C<sub>15</sub>H<sub>15</sub>NO<sub>8</sub> (#2) by r2SCAN+rVV10 → avg. Bader vol. (C) 8.8 Å3, avg. Bader vol. (H) 5.9 Å3, avg. Bader vol. (O) 15.7 Å3, avg. Bader vol. (N) 7.4 Å3